crystal  space group  case  method  remark  result
gaseous IrI⁺  -  quartet, cation of: iridium monoiodide  PBE0-D3(BJ)//ωB97X-D3(BJ)  the doublet is spin-contaminated, so the true gap may differ much; the ion may have a lower form  relative electronic energy of the doublet state (quartet = 0) 0.47 eV
AlMe2(OiPr) adsorbed on bare RuAl(110)  -  coverage 1.00 per nm², intact  vdW-DF2  at best metastable, as a reacted form is lower in r2SCAN+rVV10  shortest adsorbate–surface Al–Ru distance 2.60 angstrom
nickel monoaluminide  Pm$\bar{3}$m  ledge along [1$\bar{1}$0] on the (110)-oriented surface, stepped (3 3 $\bar{1}$) surface, 8.6 Å terraces separated by unreconstructed monolayer-high steps, edge termination favored by PBEsol at the middle of the chemical potential range, least coordinated site Al with 7 neighbors, 0.5 Al atoms per period above the bulk-plus-terrace count, evaluated for the Ni atom having 10 neighbors in a 2.98 Å radius  DFT-PBEsol  -  atomic shift from the bulk-truncated position perpendicular to the vicinal plane (positive toward the vacuum) -0.11 angstrom; mean bond strain with respect to the bulk crystal -1.7 %; occupied d-band center relative to the Fermi level -1.97 eV
Ti at the coincidence interface of Cu(111) with Ta-terminated trigonal Ta2N(0001)  -  one solute atom per 0.72 nm², matched at 13:9 surface cells, rotated by 13.9°, Ta2N strained by -1.2% and -1.2%  DFT-r2SCAN  this method missed its lab check; an idealized interface, with no sites tried inside the Ta2N; the conductor would break within itself first  ΔW$_{sep}$ per solute atom (Rice-Wang), solute on the Cu fracture surface, negative for embrittlement 0.22 eV; ΔW$_{sep}$ per unit area, solute staying with the Cu slab on separation 0.05 J/m^2